Simulation summary

Calculations on the ligand transfer F* + SiCl(CH3)3 → Cl* + SiF(CH3)3, which hands Cl to a top Si atom (originally bonded to 3 O and 1 F) on α-cristobalite SiO2(101) with an F coverage of 4.9 nm⁻² (1.63 nm² supercell) with RPBE//r2SCAN+rVV10 (remark: not checked against measurements) yield a pre-reaction adsorption energy, negative for a bound state of 0.23 eV, an E_rxn, isolated reactants to isolated products of 0.17 eV, a reaction energy to the adsorbed products, referenced to the separated reactants, excluding desorption of 0.37 eV and a product desorption energy of -0.20 eV.
With r2SCAN+rVV10, we obtain for the etch step (*Si)2(*SiCl)Si• + C2F6(g) → (*Si)2(*SiCl)SiF + CF3(CF2)(g) (the dangling bond taking F from C2F6) on Si(100)-(2×1):Cl with one Cl on each dimer atom (1.18 nm² supercell) (remark: not checked against measurements) a pre-reaction adsorption energy, negative for a bound state of -0.25 eV, an E_rxn, isolated reactants to isolated products of -0.43 eV, a reaction energy to the adsorbed products, referenced to the separated reactants, excluding desorption of -0.68 eV and a product desorption energy of 0.26 eV.